DFT results

| Crystal | Case | Functional | Remark | Result |
|---|---|---|---|---|
| HCOOH(ads) on F-precovered Mo(321) with an F areal density of 10.8 × 10^14 cm⁻² | 1.11 nm² cell | rev-vdW-DF2 | - | net atoms-in-molecules (AIM) charge of the adsorbate 0.05 e; adsorption-induced work function change -0.69 eV; highest adsorbate normal-mode frequency (harmonic approximation) 3119 cm⁻¹ |
| SiH2Cl adsorbed on Ni-terminated δ-Ni2Si(100) (axes b < a < c) precovered with 2.9 PF3 per nm² | 1.05 nm² cell | rev-vdW-DF2 | the layer rearranges into a higher form than its reference, and a lower one may exist | net atoms-in-molecules (AIM) charge of the adsorbate 0.10 e; adsorption-induced work function change -0.01 eV; highest adsorbate normal-mode frequency (harmonic approximation) 1577 cm⁻¹ |
| H2O adsorbed on the Ir(111) surface precovered with 2.9 × 10^14 PF3/cm² | 1.03 nm² cell | rev-vdW-DF2 | - | net atoms-in-molecules (AIM) charge of the adsorbate 0.10 e; adsorption-induced work function change -0.34 eV; highest adsorbate normal-mode frequency (harmonic approximation) 3624 cm⁻¹ |
| ZrCl4 adsorbed on Ge(111)-(1×1)-Cl with monolayer Cl termination of the top Ge atoms | coverage 0.80 per nm², intact | r2SCAN+rVV10 | - | net QTAIM charge of the adsorbate 0.01 e; change in vacuum level on adsorption 0.03 eV |